Simulation summary

## Pd3Sn2 [Ibam, No. 72]
r2SCAN meta-GGA results
minimum Pd–Pd interatomic distance: 2.64 Å
NN Pd–Sn separation: 2.68 Å

## Ca3Pt4Cd8 [Fm-3m, No. 225]
r2SCAN meta-GGA results
bare intraband plasma frequency ħω_p: 3.25 eV
lowest plasmon energy ħω_pl: 8.66 eV
plasmonic quality factor −ε_1/ε_2 at 633 nm: 0.80
absorptance averaged over the solar spectrum in the opaque limit: 31 %
fraction of daylight transmitted by a 10-nm-thick film: 40 %
mean ε2 over 800–2500 nm (interband only, no Drude term): 38

## BaMg4Si3 [P4/mmm]
r2SCAN meta-GGA results
ħω_p: 1.28 eV
Fermi velocity v_F (rms): 3.77 ×10⁵ m/s
resistivity–mean free path product (ρλ): 120 ×10⁻¹⁶ Ω m²
minimum plasma frequency: 1.03 eV
maximum plasma energy ħω_p: 1.39 eV
figure of merit ρλ along the optimal transport axis: 111 ×10⁻¹⁶ Ω m²

## C16H10BrNO3 [P-1, No. 2]
r²SCAN+rVV10 results
energy above the ground-state hull: 275 meV per atom
E_coh: 5.36 eV/atom
calculated density: 1.83 g/cm3

## KZnSbSe3 [P21/m]
r²SCAN+rVV10 results
electric field gradient V_zz at K: -0.51 ×10²¹ V/m²
η_Q(K): 0.08
magnitude of the K quadrupole coupling constant: 0.748 MHz
highest K NQR frequency: 0.374 MHz
electric field gradient V_zz at Zn: 0.88 ×10²¹ V/m²
η_Q(Zn): 0.67

## Ca2MgCu4 [I4/mcm, No. 140]
r2SCAN meta-GGA results
formation energy: -0.05 eV/atom

## BaCoNbO5 [C2/c, No. 15]
r²SCAN+U results
formation energy: -2.54 eV/atom

## Fe2CuAl [I4/mmm]
r2SCAN meta-GGA results
electric field gradient V_zz at Al: -1.46 ×10²¹ V/m²
η_Q(Al): 0.00
magnitude of the Al quadrupole coupling constant: 5.17 MHz
highest Al NQR frequency: 1.55 MHz

## La4PdAl12 [Im-3m, No. 229]
r2SCAN meta-GGA results
σ_abs/V for a small spherical nanoparticle in water at λ = 400–700 nm: 12 μm²/μm³
σ_abs/V for a small spherical nanoparticle in water at λ = 700–1350 nm: 4.2 μm²/μm³

## NbAuGa [P21/m, No. 11]
r2SCAN meta-GGA results
computed E_g (with SOC): 0.00 eV

## ThCd3 [P63/mmc, No. 194]
r2SCAN meta-GGA results
thorium 6d density of states at the Fermi energy per eV per thorium atom: 0.87
thorium 5f density of states at the Fermi energy per eV per thorium atom: 0.31
cadmium 4d density of states at the Fermi energy per eV per cadmium atom: 0.009

## Hf2Ni3Sn2 [R3m, No. 160]
r2SCAN meta-GGA results
average QTAIM atomic volume of Hf: 14.3 Å3
average QTAIM atomic volume of Ni: 15.1 Å3
average QTAIM atomic volume of Sn: 21.5 Å3

## La7CoCl12 [R-3, No. 148]
HSE06 hybrid DFT results
computed smallest direct gap: 0.62 eV
computed E_g (with SOC): 0.57 eV
computed spin-orbit-corrected direct band-gap energy: 0.61 eV

## AsP [P21/m, No. 11]
r²SCAN+rVV10 results
L* (CIELAB colour): 65
a* coordinate in CIELAB color space: 0.00
yellowness (b*): -2
CIELAB chroma: 2

## Y2HfIr4Ga3 [P-4m2, No. 115]
r2SCAN meta-GGA results
σ_abs/V for a small spherical nanoparticle in water at λ = 400–700 nm: 14 μm²/μm³
σ_abs/V for a small spherical nanoparticle in water at λ = 700–1350 nm: 5.4 μm²/μm³

## Na2UPu2S6 [C2/m, No. 12]
r²SCAN+rVV10 results
formation energy: -1.85 eV/atom

## BaMn2(PO4)2 [R-3, No. 148]
r²SCAN+U results
bulk modulus B: 72 GPa

## Mg3(BO3)2 [R-3c, No. 167]
HSE06 hybrid DFT results
computed E_g: 5.95 eV

## CaAgAl4 [C2/m, No. 12]
r2SCAN meta-GGA results
NN Ag–Al separation: 2.54 Å
NN Ca–Ag separation: 3.09 Å

## Ag2CuHF6 [Pmn21, No. 31]
r²SCAN+U results
energy above the ground-state hull: 48 meV per atom
calculated density: 5.03 g/cm3

## SrMgZnF6 [P-31c]
r2SCAN meta-GGA results
m_e* (∥ ab): 0.55 m0
electron effective mass along the c axis: 0.58 m0

## YTa3C4 [Cmmm, No. 65]
r2SCAN meta-GGA results
N(E_F) with SOC: 0.28 per eV per atom
atomisation energy per atom including spin-orbit effects: 7.77 eV/atom

## Pr5As2O10Cl [C2/m]
r2SCAN meta-GGA results
2p-projected electron count per O site in the occupied bands: 4.9
O 2p-band center vs. VBM (occupied states): -2.35 eV
3p-projected electron count per Cl site in the occupied bands: 5.6
Cl 3p-band center vs. VBM (occupied states): -2.22 eV

## ZnTiN2 [I-42d, No. 122]
r2SCAN meta-GGA results
magnitude of the Ti quadrupole coupling constant: 7.98 MHz
highest Ti NQR frequency: 1.71 MHz
electric field gradient V_zz at N: -2.45 ×10²¹ V/m²
η_Q(N): 0.52
magnitude of the N quadrupole coupling constant: 1.21 MHz
highest N NQR frequency: 1.07 MHz